Calculated properties

With PET-OMAD-S (machine-learned potential), we obtain for Ti2GaC (R3m) an E_f of -0.81 eV per atom. Calculations on Al7CoIr8 (Cmmm) (middle pair) with HISS yield a density of states within about 0.4 eV of the Fermi energy of 0.077 states/eV per atom, a spin polarisation near the Fermi level of 4.77 %, a total magnetic moment per cell of 5.579 μ_B and a maximum atom-resolved spin moment of 2.458 μ_B.